First-principles data

At the r2SCAN+rVV10+SOC level, Cu substituting for Nb in Nb3Ir (Pm-3n) (1 in 24) (remark: doubtful: it includes the strain energy of another functional's geometry) shows a substitution energy of 1.40 eV.

At the r2SCAN level, Ni_Mn in Ga5Mn2 (P4/mbm) (on 1 of 12 sublattice sites) shows a substitution energy of 0.35 eV.

According to r2SCAN+rVV10, Ga_Al (6-fold site) in Al7CaCu2Y2 (R-3m) (on 1 of 28 sublattice sites) has a substitution energy of -0.08 eV.

According to PBEsol, Ta substituting for Hf in K2HfTeO6 (Fm-3m) (1 in 4) has a substitution energy of 2.18 eV.

At the HSE06 level, Hf substituting for Sc in Sc4TiAl3 (P4/mmm) (1 in 16) shows a substitution energy of 0.21 eV.

According to r2SCAN+D3(BJ), Te_Se (site 3 of 4) in Mo3S4Se4Ta (P1) (on 1 of 8 sublattice sites) has a substitution energy of 0.70 eV.

According to LDA, Au_Ag in Ag2InMg (Fm-3m) (on 1 of 16 sublattice sites) (remark: doubtful: it includes the strain energy of another functional's geometry) has a substitution energy of -0.50 eV.

At the PBEsol level, Ba_K in CsKSnZn (Amm2) (on 1 of 8 sublattice sites) (remark: doubtful) shows a substitution energy of -0.35 eV.

According to r2SCAN, Ga_Al in AlCu3Te4 (P-43m) (on 1 of 4 sublattice sites) has a substitution energy of 0.66 eV.

According to PET-OMat-S (machine-learned potential), Ru_Si in hexagonal MoSi2 (on 1 of 18 sublattice sites) has a substitution energy of 1.38 eV.

According to rVV10, Ti substituting for Zr in Tl2ZrS3 (P21/m) (1 in 4) has a substitution energy of 1.07 eV.

At the r2SCAN+rVV10 level, Hf_Ti (next to 12 Co, 2 Ta and 2 Ti) in Co8MoTaTi2 (Pmm2) (on 1 of 4 sublattice sites) (remark: doubtful: it includes the strain energy of another functional's geometry) shows a substitution energy of -0.17 eV.

According to PET-MAD-S 1.6 (machine-learned potential), Sb substituting for S (site 3 of 3) in Mg2Pb2S3Se (Pm) (1 in 12) has a substitution energy of 2.80 eV.

According to HSE06, Zn_Sc in wolframite-type NbO4Sc (on 1 of 8 sublattice sites) (remark: doubtful: it includes the strain energy of another functional's geometry) has a substitution energy of 8.88 eV.

At the PBEsol level, Ge_Ti in HfN4Ti2Zr (P4/mmm) (on 1 of 8 sublattice sites) shows a substitution energy of 5.13 eV.

At the MACE-MPA-0 (machine-learned potential) level, Cl_P in GeP3Se4Y8 (R-3m) (on 1 of 6 sublattice sites) shows a substitution energy of 0.68 eV.

According to SevenNet-0 (machine-learned potential), Cd substituting for Mg in Mg3La4 (Cmmm) (1 in 12) (remark: doubtful: it relaxed to a cell whose proportions differ from the given one's by over 8%) has a substitution energy of -0.38 eV.

At the r2SCAN+SOC level, Ba_Sr (next to 6 Au and 12 Pd) in Au5Pd5Sr2 (Pmmm) (on 1 of 4 sublattice sites) (remark: doubtful: it includes the strain energy of another functional's geometry) shows a substitution energy of 0.00 eV.

According to N12, Ta_Mo (site 2 of 2) in MoN (P6_3/mmc) (on 1 of 16 sublattice sites) (remark: doubtful: it includes the strain energy of another functional's geometry) has a substitution energy of -1.67 eV.

At the r2SCAN+D3(BJ) level, Ga_Sn in HfSe8SnZr2 (P-3m1) (on 1 of 4 sublattice sites) shows a substitution energy of 0.70 eV.

At the r2SCAN level, I substituting for Te (site 1 of 3) in Hg6SSe2Te3 (P1) (1 in 9) shows a substitution energy of -0.13 eV.

At the TM level, Zn_As (8-fold site) in As2Nb (C2/m) (on 1 of 24 sublattice sites) (remark: doubtful: it includes the strain energy of another functional's geometry) shows a substitution energy of 2.32 eV.

At the HSE06 level, Ge_Nb in KLaNaNbO5 (P4/nmm) (on 1 of 4 sublattice sites) shows a substitution energy of 6.55 eV.

According to PBEsol, La_Ba in Al4BaGa3 (P4/mmm) (on 1 of 4 sublattice sites) has a substitution energy of -0.16 eV.